Task: estimate the SOGGA11 result for LiSr2AgP2 in P-6m2.
Answer: bulk modulus 46 GPa

Q: What does r²SCAN give for TiSe in Pnma ((001) biaxial strain, ε = -3.6%)?
A: The longest distance from Ti to its first shell of neighbours is 2.963 Å and the strain normal to the (001) plane is 3.266 %.

Q: What does HSE give for MgHfN2 in P3m1?
A: The elastic constant C33 is 379.2 GPa, the elastic constant C44 is 34.76 GPa, the Poisson's ratio (Hill average) is 0.318, the longitudinal speed of sound in a polycrystal is 6.096 km/s, the transverse speed of sound in a polycrystal is 3.150 km/s and the elastic Debye temperature is 453.5 K.

Task: estimate the GGA-PBEsol result for Ag2Cu3NiSn2 in Pm.
Answer: energy of formation 0.00 eV/atom

Q: What does rev-vdW-DF2 give for TiSeS4 in P2/m (cell parameters taken from ZrSeS4)?
A: The shear modulus (Hill average) is 20.90 GPa, the Young's modulus (Hill average) is 47.82 GPa and the Poisson's ratio (Hill average) is 0.144.

Q: What does r²SCAN+D3(BJ)-ATM give for Zr2MoGe2 in P4/mbm?
A: The energy of formation is -0.77 eV/atom.

Q: What does MACE-MPA-0 (machine-learned potential) give for KRuO3 in Pm-3m?
A: The energy of formation is -1.29 eV/atom.

Task: estimate the PET-OMAD-S (machine-learned potential) result for AgGe2P3 in Imm2.
Answer: bulk modulus 79 GPa